Crystal & Space group & System & Method & Result \\
\hline
HfTi2V6Mn3 & Immm & -2.4% biaxial strain in the (001) plane & BEEF-vdW & density of electronic states g(E) within roughly 0.4 eV on either side of the Fermi level 1.047 states/eV per atom \\
HfTiGa2Sb2 & #74 & - & WC & density of electronic states g(E) within roughly 0.4 eV on either side of the Fermi level 0.745 states/eV per atom \\
V3Cr2W7 & #71 & (100) biaxial strain, ε = +1.2% & HSE12s & density of electronic states g(E) within roughly 0.4 eV on either side of the Fermi level 0.435 states/eV per atom; energy difference ΔE with respect to the unstrained lattice 5.553 meV atom⁻¹; average in-plane stress (tensile positive) 5.086 GPa \\